Compound & Symmetry & Case & Theory & Remark & Result \\
\hline
orthorhombic CaZrO3 & Pnma & Ru substituting for Zr, 1 in 8 & HSE06 & - & calculated widest DOS gap near the Fermi level EF 2.181 eV; calculated electronic gap between occupied and empty levels 2.181 eV; total spin magnetic moment of the cell 2 μ_B; largest single-site spin moment (m_max) 1.323 μ_B \\
(100)-oriented Cs2YbCl4 surface & I4/mmm & 10.6-Å-thick slab & HISS & doubtful: it includes the strain energy of another functional's geometry & specific surface energy 0.17 J/m2 \\
Nb3Te & Pm-3n & Nb-site Li, 1/24 substitution & HSEsol & - & average DOS within approximately ±0.4 eV of the Fermi level 0.417 states/eV per atom \\
LiZnCdGaSe4 & I-4 & - & MACE-MPA-0 (machine-learned potential) & - & transverse elastic wave velocity in the polycrystal 1.991 km/s; Debye temperature from elastic wave velocities 225.1 K \\
(100)-oriented Cd3SnSe4 surface & I-42m & 6.2-Å-thick slab & AM05 & - & electron affinity 4.67 eV \\
Ba3ScBi2O9 & P-3m1 & - & r2SCAN & - & a-axis length 6.011 angstrom; c-axis length 7.378 angstrom \\
Sc3Hf3MnSe2 & P-62m & - & MACE-MPA-0 (machine-learned potential) & doubtful: it relaxed to a cell whose proportions differ from the given one's by over 8% & G_Hill 40.01 GPa; isotropic Young's modulus in the Voigt–Reuss–Hill (VRH) scheme 104.5 GPa; elastic tensor component C11 130.6 GPa; elastic tensor component C12 66.66 GPa; elastic tensor component C13 71.01 GPa; elastic tensor component C33 128.6 GPa \\
Ga2SbBi & P-4m2 & - & r2SCAN & - & a-axis length 4.420 angstrom; c-axis length 6.229 angstrom \\
stannite-type Cu2CdSnSe4 & - & - & HSE12s & - & calculated electronic gap between occupied and empty levels 0.831 eV \\
Y2Pt6Al & - & slab cut parallel to the (001) plane, with a thickness of about 12 Å, orientation given in the ordered crystal's own axes & r2SCAN & - & WF 4.61 eV \\
SbSe2 & R-3m & isolated sheet, 1 ML & HSE06+D3(BJ) & - & average DOS within approximately ±0.2 eV of the Fermi level 0.586 states/eV per atom \\
BiIn3Sb2Te9 & Cm & sheet, 1 layer & rev-vdW-DF2 & doubtful & ionization potential 5.19 eV \\
(001)-oriented ZrNiSi2 surface & Cmcm & 5.7-Å-thick slab & HISS & - & WF 4.61 eV \\
chalcopyrite AgAlTe2 & - & Ag-site Lu, 1/10 substitution & AM05 & doubtful: the moment doesn't fit the electron count, so bands are partly filled on this k-mesh & total spin magnetic moment of the cell 0.799 μ_B; largest single-site spin moment (m_max) 0.226 μ_B \\
(010)-oriented CsKZnSn surface & Ama2 & 12.3-Å-thick slab & HSE03+SOC & - & electron affinity 2.29 eV \\
SnPbTi2O6 & I4mm & - & TASK & doubtful & CBM effective mass 1.15 m_0 \\